Compound  Symmetry  System  Functional  Remark  Result
monoclinic Al2S2Se3  Cm, No. 8  -1% uniaxial strain along [010]  DFT-PBEsol  -  cell volume per atom 22.1 Å³/atom
tetragonal Hf2Si2Ta  P4/mbm, No. 127  -  PBEsol+SOC  -  calculated band gap 0.00 eV
CdClI  P-1  -  TASK  -  calculated band gap 4.00 eV
Sr3Zn4Si2  C2/m  +0.75% biaxial strain in the (001) plane  DFT (r2SCAN)  -  cell volume per atom 24.5 Å³/atom
W2CoAg4Cu  P4/mmm  on the lattice of W2CoPt4Cu  DFT (r2SCAN)  -  net magnetization 0.74 μB per atom
monoclinic C8H4N2S2  P21/c, No. 14  at 2 GPa  DFT (LDA)  -  calculated band gap 2.64 eV
monoclinic CoNi3TaZr  Cm, No. 8  Cm order with 42% unlike pairs  DFT (r2SCAN)  -  density of states within about 0.4 eV of the Fermi energy 1.035 states/eV per atom; E − E(R3m ordering) -0.791 meV per atom
monoclinic Mg2Ti5  C2/m, No. 12  +1.5% uniaxial strain along [010]  MS0  -  density of states within about 0.2 eV of the Fermi energy 1.249 states/eV per atom
trigonal Co4NiPd  P3m1, No. 156  -  SCAN+rVV10  doubtful: it includes the strain energy of another functional's geometry  formation energy per atom 0.04 eV atom⁻¹
orthorhombic Al3AsGa5Sb7  Pmm2, No. 25  -  DFT (r2SCAN)  -  cell volume per atom 28.3 Å³/atom
tetragonal CoCuTi2  I4/mmm, No. 139  -  PET-OMat-S (machine-learned potential)  -  GH 44.65 GPa; modulus of elasticity (Hill average) 120.1 GPa; C11 187.3 GPa; C12 86.80 GPa; C13 115.8 GPa; C33 153.3 GPa
Mg4IrPtAl2  P-6m2  at 2 GPa  DFT (r2SCAN)  -  cell volume per atom 17.2 Å³/atom